First-principles data

Compound & Case & Method & Remark & Result \\
\hline
the gas-phase silylation BBr3 + SiH2Cl2 → BBr2SiHCl2 + HBr & - & PBE0-D3(BJ)//ωB97X-D3(BJ) & not checked against measurements & enthalpy of the singlet transition state relative to the separated reactants at 298 K 124.2 kJ/mol \\
bimolecular oxidative-addition reaction between CoCl$_2$(g) and H$_2$O(g) producing CoH(OH)Cl$_2$(g) & - & CCSD(T)//ωB97X-D3(BJ) & the same calculation in ωB97M-V missed its lab check on activation energies; a large T1 diagnostic; its basis overbinds saddles with such heavy atoms, so the barrier is probably too low & enthalpy of activation at 298 K (doublet pathway, from separated reactants) 222.3 kJ/mol \\
ligand-exchange pathway from ReF$_6$ + SiH$_2$Cl$_2$ to ReHF$_5$ + SiHCl$_2$F in the gas phase & - & ωB97M-V//ωB97X-D3(BJ) & not checked against measurements; strong spin-orbit coupling is left out & enthalpy of activation at 298 K (doublet pathway, from separated reactants) 78.8 kJ/mol \\
gas-phase ligand exchange PtH2(CH3)Cp + SiH4 → PtH3Cp + SiH3CH3 & - & ωB97M-V//ωB97X-D3(BJ) & not checked against measurements; part of the path wasn't followed, so the barrier may be higher; a far lower saddle may exist & enthalpy of the singlet transition state relative to the separated reactants at 298 K 177.1 kJ/mol \\
the gas-phase ligand exchange GaH2F + SiH4 → GaH3 + SiH3F & - & CCSD(T)//ωB97X-D3(BJ) & not checked against measurements; its basis overbinds saddles with such heavy atoms, so the barrier is probably too low & enthalpy of the singlet transition state relative to the separated reactants at 298 K 21.3 kJ/mol \\
ligand-exchange pathway from Sn(CH$_3$)$_4$ + SiH$_2$Cl$_2$ to Sn(CH$_3$)$_3$Cl + SiH$_2$ClCH$_3$ in the gas phase & - & r²SCAN-D4//ωB97X-D3(BJ) & not checked against measurements; part of the path wasn't followed, so the barrier may be higher & enthalpy of the singlet transition state relative to the separated reactants at 298 K 141.3 kJ/mol \\
the gas-phase abstraction Co(acac)2 + NH2 → Co(CH3C(O)CHC(CH2)O)(acac) + NH3 & acac: acetylacetonate & r²SCAN-D4//ωB97X-D3(BJ) & the same calculation in ωB97M-V missed its lab check on activation energies & activation enthalpy at 298 K (from separated reactants, quintet path) 0.1 kJ/mol \\
the gas-phase protolysis Pt(CH3)(cod)Cl + HCl → Pt(cod)Cl2 + CH4 & cod: 1,5-cyclooctadiene & ωB97M-V//ωB97X-D3(BJ) & this method missed its lab check on activation energies & enthalpy of the singlet transition state relative to the separated reactants at 298 K 83.6 kJ/mol \\
gas-phase oxygen transfer NbHCp2 + N2O → NbH(O)Cp2 + N2 & - & r²SCAN-D4//ωB97X-D3(BJ) & the same calculation in ωB97M-V missed its lab check on activation energies; a far lower saddle may exist & enthalpy of the singlet transition state relative to the separated reactants at 298 K -75.5 kJ/mol \\